Computed values

Compound & Symmetry & System & Method & Theoretical bandgap energy [eV] \\
\hline
CuAu-I AlInAs$_{2}$ & - & (001) in-plane biaxial strain of +2.4%, no out-of-plane cell relaxation & HSE06@PBE & 1.09 \\
Pb$_{2}$GaSbO$_{6}$ & P4/mmm & - & PBE0@PBE & 2.42 \\
Ga$_{2}$Al$_{3}$Sb$_{5}$ & Cm & -4.5% biaxial strain parallel to (001) & HSE06@PBE & 0.91 \\
Hf$_{2}$Ti$_{3}$CN$_{4}$ & R3m & - & revPBE & 0.00 \\